Computed values

We ran SevenNet-0 (machine-learned potential) on Cs3P2Br7Cl2 (space group Cm) and found that its vt (polycrystal) is 0.906 km/s and its Debye temperature ΘD from the average sound velocity is 90.50 K. When Ti7CrCN3 (space group C2) is calculated with MACE-MPA-0 (machine-learned potential), the vt (polycrystal) is 4.365 km/s and the Debye temperature ΘD from the average sound velocity is 621.2 K. When Al4Ga2InScP8 (space group Pm) is calculated with PET-OMat-S+D3(BJ) (machine-learned potential), the vt (polycrystal) is 3.245 km/s and the Debye temperature ΘD from the average sound velocity is 389.2 K. We ran SevenNet-0 (machine-learned potential) on V5CrSi2 (space group P-4m2) and found that its vt (polycrystal) is 3.095 km/s and its Debye temperature ΘD from the average sound velocity is 444.7 K. We ran MACE-MPA-0 (machine-learned potential) on Y2TaNbO8 (space group P2) and found that its vt (polycrystal) is 3.123 km/s and its Debye temperature ΘD from the average sound velocity is 445.3 K. We ran PET-MAD-S 1.6 (machine-learned potential) on ordered MgTe0.25S0.25Se0.5 (space group I-42m) and found that its vt (polycrystal) is 2.346 km/s and its Debye temperature ΘD from the average sound velocity is 261.0 K. When ordered In0.5Ga0.5PN2O (space group P1) is calculated with SevenNet-l3i5 (machine-learned potential), the vt (polycrystal) is 3.436 km/s and the Debye temperature ΘD from the average sound velocity is 487.6 K. We ran GFN1-xTB (tight binding) on ordered Ge1.5Si3.5C (space group Cm) and found that its vt (polycrystal) is 3.929 km/s and its Debye temperature ΘD from the average sound velocity is 494.5 K.